Simulation summary

HSE06 run on germanium oxide (GeO₂) [No. 141] (remark: doubtful: two programs disagree under PBEsol) finished: formation energy per atom = -1.6 eV per atom; vs experimental value: GeO2 (phase not stated): formation enthalpy -580 kJ/mol (298 K)
N12-SX run on InGeTe3 [P-31m], +1% biaxial strain in the (0001) plane, other dimensions held finished: computed bandgap = 1.0 eV
PET-OMat-S (machine-learned potential) run on W₂TaHfSi₄ [No. 47] finished: lowest optical phonon frequency at Γ (imaginary shown as negative) = -142.7 cm⁻¹
r2SCAN run on ordered Os₂Si₁.₅Ge₁.₅ [No. 21] finished: calculated density = 11.93 g cm⁻³, average nearest-neighbor distance = 2.390 angstrom, a-axis length = 8.051 angstrom, length of lattice vector b = 8.086 angstrom, c = 9.093 angstrom, average first-shell bond length around the Os site = 2.603 angstrom